Computed values

We ran DFT (PBEsol) on a P-for-C substitution (PC) in rock-salt hafnium(IV) carbide (1/16 substitution) and found that its density of states N(E) averaged over approximately E_F ± 0.4 eV is 0.156 states/eV per atom.
When monoclinic LiNaGe₄N₆ in Cm is calculated with DFT (PBE), the average volume per atom is 12 Å^3/atom.
We ran PBE+D3(BJ) on orthorhombic Al₃Ga in Cmmm and found that its calculated band gap is 0.0 eV.
When the (11-20) surface of CuPt-ordered AlGaAs2 in R3m (4.0 Å film) is calculated with DFT (PBEsol), the mean NN distance is 2.404 Å, the film thickness t from the outermost nuclear positions is 2.510 Å and the closest atom–atom distance is 2.403 Å.
When the tetragonal AlZn₂Mn₃(110) surface in P4/mmm (thickness t = 5.8 Å) is calculated with MACE-MPA-0 (machine-learned potential), the surface energy σ is 1.6 J m⁻².
When the tetragonal K₃Cs(110) surface in P4/mmm (thickness t = 7.6 Å) is calculated with PET-MAD-S 1.6 (machine-learned potential), the surface energy σ is 0.1 J m⁻².
We ran DFT (PBEsol) on the (11-20) surface of HgZnSSe in P3m1 (8.0 Å film) and found that its calculated band gap is 1.3 eV.
When a Sb-for-Ge substitution (SbGe) in tetragonal PbLi₂GeS₄ in I4̄2m (1/4 substitution) is calculated with DFT (PBEsol) (remark: doubtful: the moment doesn't fit the electron count, so bands are partly filled on this k-mesh), the total spin magnetic moment of the cell is 0.828 Bohr magnetons and the max. atomic spin moment m_s is 0.107 Bohr magnetons.
When triclinic dirubidium tungstate (Rb₂WO₄) in P1̄ is calculated with DFT (PBEsol), the lattice constant a is 6.268 Å, the unit-cell parameter b is 7.128 Å and the cell length c is 7.843 Å.
We ran DFT-LDA on an atomically thin sheet of trigonal MoSSe in P3̄m1 (2-layer-thick film) and found that its EA is 4.9 eV.
When monoclinic HgCdS₂ in Cm is calculated with DFT (PBEsol), the crystallographic density D_x is 6.228 g/cc, the mean NN distance is 2.530 Å, the lattice constant a is 7.178 Å, the unit-cell parameter b is 12.44 Å, the cell length c is 6.759 Å and the conventional unit-cell parameter β is 90.00 deg.
When SnGeSi2O8 in Pm is calculated with DFT (PBEsol), the ΔE_f is -2.2 eV/atom.
We ran MACE-MPA-0+D3(BJ) (machine-learned potential) on cubic NbBiNaKO₆ in F4̄3m and found that its average volume per atom is 14 Å^3/atom.
We ran BLYP on a (001) film of TiGeSi (about 9 Å thick (on the ordered crystal's own axes)) and found that its electron work function is 3.5 eV.
When orthorhombic Al₂GaInAs₂Sb₂ in Fmm2 is calculated with DFT (PBEsol), the crystallographic density D_x is 4.842 g/cc, the mean NN distance is 2.546 Å, the lattice constant a is 8.490 Å, the unit-cell parameter b is 8.525 Å, the cell length c is 11.98 Å and the avg. distance from Ga to its 4 NNs is 2.550 Å.
When ilmenite-type NaNbO3 in R-3 is calculated with r2SCAN meta-GGA, the bulk modulus B is 87 GPa. Experimentally, NaNbO3 (Pbcm) has a bulk modulus of 157.5 GPa (298 K).